First-principles data

According to r²SCAN, AuCoZr2 in Amm2 has a sizes of spin moments (with spin-orbit coupling, Co) of 1.25 μB.

At the r2SCAN+rVV10 level, FrEuZnTe3 in Cmcm shows a sizes of spin moments (with spin-orbit coupling, Eu) of 6.54 μB.

According to r²SCAN, NaBaIr in R-3m has a sizes of spin moments (with spin-orbit coupling, Ir) of 0.51 μB.

At the r2SCAN+rVV10 level, NpRbCl6 in P-31c shows a sizes of spin moments (with spin-orbit coupling, Np) of 1.92 μB.

According to r²SCAN, ZnIr9Zr2 in P4/mmm has a sizes of spin moments (with spin-orbit coupling, Ir) of 0.00 μB.

According to r2SCAN+U, Co3NiTl2F12 in C2/m has a sizes of spin moments (with spin-orbit coupling, Ni) of 1.72 μB and a net spin moment (with spin-orbit coupling) of 3.00 μB per formula unit.

At the r²SCAN level, RhAc2CaO6 in P21/c shows a sizes of spin moments (with spin-orbit coupling, Rh) of 0.54 μB and a net spin moment (with spin-orbit coupling) of 0.98 μB per formula unit.

According to r²SCAN, HfNbRu2 in P4/mmm has a sizes of spin moments (with spin-orbit coupling, Ru) of 0.15 μB and a net spin moment (with spin-orbit coupling) of 0.26 μB per formula unit.

At the r²SCAN level, OsPuRbO6 in Imma shows a sizes of spin moments (with spin-orbit coupling, Pu) of 2.59 μB and a net spin moment (with spin-orbit coupling) of 2.97 μB per formula unit.

According to r²SCAN, UCuKS3 in Cmcm has a sizes of spin moments (with spin-orbit coupling, U) of 1.82 μB and a net spin moment (with spin-orbit coupling) of 1.89 μB per formula unit.

At the r²SCAN level, Fe4Co3Ir in P4/mmm shows a sizes of spin moments (with spin-orbit coupling, Fe) of 3.16 μB, a sizes of spin moments (with spin-orbit coupling, Co) of 1.99 μB, a sizes of spin moments (with spin-orbit coupling, Ir) of 0.87 μB and a net spin moment (with spin-orbit coupling) of 18.74 μB per formula unit.

According to r²SCAN, Ra3Tc2O7 in I4/mmm has a sizes of spin moments (with spin-orbit coupling, Tc) of 1.52 μB.